crystal; system; theory; remark; V(r)/[Z₁Z₂e²/(4πε₀r)] at a separation of 0.45 Å; V(r)/[Z₁Z₂e²/(4πε₀r)] at a separation of 0.5 Å; V(r)/[Z₁Z₂e²/(4πε₀r)] at a separation of 0.6 Å; V(r)/[Z₁Z₂e²/(4πε₀r)] at a separation of 0.7 Å; V(r)/[Z₁Z₂e²/(4πε₀r)] at a separation of 0.8 Å; V(r)/[Z₁Z₂e²/(4πε₀r)] at a separation of 0.9 Å
neutral Si atom interacting with a neutral Sc atom in vacuum; Φ = V/VC, with VC the bare-nucleus Coulomb repulsion, lowest electronic state found; scalar-relativistic r²SCAN; not checked against measurements; 0.0966; 0.0798; 0.0572; 0.0435; 0.0336; 0.0249